First-principles data

Within SevenNet-l3i5+D3(BJ) (machine-learned potential), ordered Sr$_{0.5}$Ca$_{0.5}$Mg$_{2}$Al$_{2}$N$_{4}$ (space group P1, #1) (+1.5% (001) biaxial strain) is found to have an energy relative to the unstrained structure of 4.055 meV atom⁻¹ and a half-trace of the in-plane stress tensor (compression negative) of 3.517 GPa. ordered Cs$_{2}$Tl$_{2}$Te$_{2}$Se$_{0.5}$S$_{0.5}$ (space group P-1, #2) (-0.75% (001) biaxial strain) was studied in PBEsol, where its energy relative to the unstrained structure equals 0.317 meV atom⁻¹ and its half-trace of the in-plane stress tensor (compression negative) equals -0.159 GPa. Within r2SCAN, ordered K$_{0.5}$Na$_{0.5}$TlCl$_{4}$ (space group I-4, #82) (-3% [100] uniaxial strain) is found to have an energy relative to the unstrained structure of 1.730 meV atom⁻¹ and a uniaxial stress σ (positive in tension) of -0.591 GPa. Within PBEsol, IrN2 (space group P21/c) (-0.75% biaxial strain in the (100) plane) (remark: doubtful: two programs disagree under PBEsol) is found to have an energy relative to the unstrained structure of 3.262 meV atom⁻¹. In$_{5}$N$_{2}$Sb$_{3}$ (space group Imm2, #44) (-1.6% [010] uniaxial strain) was studied in PET-OMAD-S (machine-learned potential), where its energy relative to the unstrained structure equals 1.290 meV atom⁻¹ and its uniaxial stress σ (positive in tension) equals -1.091 GPa. Cu$_{2}$Al$_{3}$ (space group P-3m1, #164) (+0.8% [1-100] uniaxial strain) was studied in EAM (force field), where its energy relative to the unstrained structure equals 0.741 meV atom⁻¹ and its uniaxial stress σ (positive in tension) equals 2.214 GPa. Mn$_{8}$Ge (space group I4/mmm, #139) (+0.8% (001) biaxial strain) was studied in PET-OMat-S (machine-learned potential), where its energy relative to the unstrained structure equals 0.699 meV atom⁻¹ and its half-trace of the in-plane stress tensor (compression negative) equals 1.154 GPa. Mg$_{2}$SnS$_{4}$ (space group I-42m, #121) (+2.4% (100) biaxial strain) was studied in SevenNet-0 (machine-learned potential), where its energy relative to the unstrained structure equals 3.539 meV atom⁻¹ and its half-trace of the in-plane stress tensor (compression negative) equals 0.880 GPa. NiAs-type ScTe (space group P6$_{3}$/mmc, #194) (-2.4% [11-20] uniaxial strain) was studied in MS1 (remark: doubtful), where its energy relative to the unstrained structure equals 2.775 meV atom⁻¹. TlSe-type In$_{0.5}$Ga$_{0.5}$Se (+2.4% (001) biaxial strain) was studied in PBEsol, where its energy relative to the unstrained structure equals 5.103 meV atom⁻¹ and its half-trace of the in-plane stress tensor (compression negative) equals 1.329 GPa. Within PET-OMat-S (machine-learned potential), Mn$_{3}$Co$_{2}$Ni$_{7}$ (space group Pmmm, #47) (-1.5% [100] uniaxial strain) is found to have an energy relative to the unstrained structure of 0.886 meV atom⁻¹ and a uniaxial stress σ (positive in tension) of -1.646 GPa. Within PBEsol, YbCo$_{2}$Ga$_{2}$ (space group I4/mmm, #139) (-1% (001) biaxial strain) is found to have an energy relative to the unstrained structure of 1.164 meV atom⁻¹ and a half-trace of the in-plane stress tensor (compression negative) of -0.970 GPa. Ge3Si3C2 (space group Pmm2) (-3.6% uniaxial strain along [001], other dimensions held) was studied in CHGNet 0.3.0 (machine-learned potential) (remark: doubtful: it relaxed to a cell whose proportions differ from the given one's by over 8%), where its energy relative to the unstrained structure equals 12.59 meV atom⁻¹ and its uniaxial stress σ (positive in tension) equals -7.376 GPa. Within LDA, Fe$_{6}$InSb (space group P4/mmm, #123) (+3.6% biaxial strain parallel to (001), zero out-of-plane strain) is found to have an energy relative to the unstrained structure of 38.18 meV atom⁻¹ and a half-trace of the in-plane stress tensor (compression negative) of 11.99 GPa. Co$_{2}$Ni$_{2}$Cu$_{3}$ (space group Imm2, #44) (-1.5% [001] uniaxial strain) was studied in MACE-MPA-0 (machine-learned potential), where its energy relative to the unstrained structure equals 1.873 meV atom⁻¹ and its uniaxial stress σ (positive in tension) equals -3.619 GPa. RuCo$_{2}$CuAl$_{4}$ (space group I4/mmm, #139) (-0.75% (001) biaxial strain) was studied in PET-OMat-S (machine-learned potential), where its energy relative to the unstrained structure equals 0.846 meV atom⁻¹ and its half-trace of the in-plane stress tensor (compression negative) equals -1.462 GPa.